Simulation summary

CdGa4Bi4Se in R3m by DFT (PBEsol) -> computed bandgap 0.00 eV
1T-stannic sulfide, +1.6% biaxial strain in (10-10), no Poisson relaxation by CHGNet 0.3.0+D3(BJ) (machine-learned potential) -> lowest zone-centre optic mode frequency (negative when imaginary) 131.2 1/cm
AsSb3STe5 in R3m, No. 160 by optB88-vdW (remark: doubtful: the gap is so narrow that the bands may be inverted) -> conduction-band effective mass 0.23 m_e
MgSc2HfO6 in R-3 by mBJ -> directionally averaged hole effective mass (harmonic mean) 3.392 m_e
MoAl3 in P4/mmm, No. 123 by HSE06 hybrid DFT (remark: doubtful) -> density of states within about 0.2 eV of the Fermi energy 0.337 states/eV per atom, average band velocity magnitude at EF 6.576 10⁵ m/s
ScYO3 in R-3, No. 148, in the ScInO3 lattice by G0W0+BSE -> Eb (lowest direct exciton) 0.862 eV, optical gap (lowest bright exciton) 5.985 eV, refractive index at 589 nm including excitonic effects 2.027
Cu4Ni2Sn3Sb3 in R32, No. 155 by PET-OMat-S (machine-learned potential) -> bulk modulus 91 GPa
Fe4Co5 in I4/mmm, No. 139 by DFT (PBEsol) -> elastic modulus C13 183.2 GPa, elastic modulus C33 241.2 GPa, elastic modulus C44 149.9 GPa, maximum atom-resolved spin moment 2.537 μ_B, VRH Poisson's ratio 0.325, longitudinal wave velocity of the polycrystalline aggregate 5.998 km/s
MoPd2 in I4/mmm, No. 139 by DFT (PBEsol) -> ΔHf 0.03 eV per atom
LaAgPdIn in R3m, No. 160 by r2SCAN meta-GGA (remark: doubtful) -> room-temperature resistivity 86.2 μΩ-cm
Ti5Nb in P-62m by DFT-LDA -> density of states within about 0.2 eV of the Fermi energy 1.581 states/eV per atom
YAu2In2 in I4/mmm, No. 139 by vdW-DF3-opt2 -> ΔHf -0.50 eV per atom
disodium selenide (Na2Se) in P-3m1, No. 164 by HSE03 -> computed minimum direct energy gap 2.022 eV
TaMo5 in P2/m, No. 10 by EAM (force field) -> mean atomic volume 15.9 Å^3/atom
Ba3P2Se8 in R-3m, No. 166 by r²SCAN+D3(BJ)-ATM -> ΔHf -1.24 eV per atom
BaAu3Ga2 in P6/mmm, No. 191 by r2SCAN meta-GGA -> computed bandgap 0.00 eV
Ca5VO6 in C2/m, No. 12, -2% [010] uniaxial strain by DFT (PBEsol) (remark: not the ground state) -> maximum atom-resolved spin moment 2.232 μ_B, energy relative to the unstrained structure 3.202 meV atom⁻¹, uniaxial normal stress (compression negative) -4.067 GPa
In3Al2P2As3 in Imm2, +4.5% shear strain between [100] and [001] by LAK -> computed bandgap 1.52 eV
ordered Cs0.5Rb0.5I0.25Br0.75 in Cm, No. 8 by r2SCAN meta-GGA -> mean atomic volume 47.2 Å^3/atom
SnGe5 in Imm2 by SevenNet-0 (machine-learned potential) (remark: without LO-TO splitting) -> maximum zone-center phonon frequency (no LO-TO splitting) 204 1/cm
ordered Sc0.5In0.5N in P4/nmm, No. 129, under biaxial strain of -1.5% in the (001) plane by r2SCAN meta-GGA -> mean atomic volume 11.9 Å^3/atom
copper(I) tetracyanoborate (CuBC4N4) in P-43m, No. 215, under biaxial strain of -0.8% in the (001) plane by HISS -> computed minimum direct energy gap 5.628 eV
Cu3Mn in R-3m, No. 166 by HSE06 hybrid DFT (remark: not the ground state) -> computed bandgap 0.00 eV
Sr2AuSb in I4/mmm, No. 139 by HSE06 hybrid DFT -> mean atomic volume 30.8 Å^3/atom
MgHg2ZnSeTe3 in Cm by DFT (PBEsol) -> mean atomic volume 30.8 Å^3/atom
BaLaNaS3 in Cmcm by r2SCAN meta-GGA -> mean atomic volume 27.5 Å^3/atom
RbCsAuBi in Ama2, No. 40 by SevenNet-0 (machine-learned potential) -> bulk modulus 13 GPa
Nb3Mo3CuAl in R3 by r2SCAN meta-GGA -> mean atomic volume 15.9 Å^3/atom
CuHg2InTe4 in Cm, No. 8 by DFT (PBEsol) (remark: without LO-TO splitting) -> maximum zone-center phonon frequency (no LO-TO splitting) 170 1/cm
GaBPSb in I2_12_12_1, No. 24 by DFT-LDA (remark: without LO-TO splitting) -> maximum zone-center phonon frequency (no LO-TO splitting) 637 1/cm
ordered Ga0.75Al0.25P0.25As0.75 in Pmm2, No. 25, under biaxial strain of +3% in the (001) plane by HSE06 hybrid DFT -> computed minimum direct energy gap 1.460 eV
MgPd3Ag2 in P-3m1, No. 164 by EAM (force field) -> lowest zone-centre optic mode frequency (negative when imaginary) 56.10 1/cm